Calculated properties

formula	space group	functional	remark	E_mix (ref. NaMgP and NaMgSb, both P63mc) [meV/atom]
Na4Mg4SbP3	Cm, monoclinic	AM05	doubtful: it includes the strain energy of another functional's geometry	20.40